{"formula": "ordered PtS0.75Se0.75Te0.5", "sg": "Cm", "case": "nanosheet, thickness 1 layer", "xc": "rVV10", "formation enthalpy [eV per atom]": -0.28}
{"formula": "Zr5Mo(101) slab", "sg": "P4/mmm", "case": "6.4 Å thick layer", "xc": "r2SCAN+SOC", "remark": "doubtful: it includes the strain energy of another functional's geometry", "surface energy per unit area [J/m^2]": 1.84}
{"formula": "WPt5", "sg": "Cmmm", "case": "(100) surface, 3.9 Å film", "xc": "WC", "calculated bandgap energy [eV]": 0.00}
{"formula": "Pb3Cd3S4Se2", "sg": "Cm", "case": "Al_Cd center (next to 4 S), sublattice concentration 1/9", "xc": "r2SCAN-L", "calculated width of the largest electronic gap close to E_F [eV]": 1.110, "calculated electronic gap between occupied and empty levels [eV]": 0.000}